Calculated properties

1. trigonal NaMnMoF₆ (P3̄1c, No. 163): r2SCAN+U valence band edge splitting ΔE_v between spin channels 3.09 eV, opposite-spin conduction band edge above the CBM 0.53 eV
2. hexagonal Ni₅CuZn₃ (P6̄2m, No. 189): r²SCAN Ni 3d PDOS at E_F (states/eV/Ni atom) 0.88, Cu 3d PDOS at E_F (states/eV/Cu atom) 0.14, Zn 3d PDOS at E_F (states/eV/Zn atom) 0.013
3. tetragonal Ti₂Pt₂InSb (I4̄2d, No. 122): r2SCAN shifted to the HSE06 gap n_o(589 nm) 7.28, refractive index along the c axis at 589 nm 7.35
4. high-temperature hexagonal barium aluminum oxide: r²SCAN bulk modulus B 94 GPa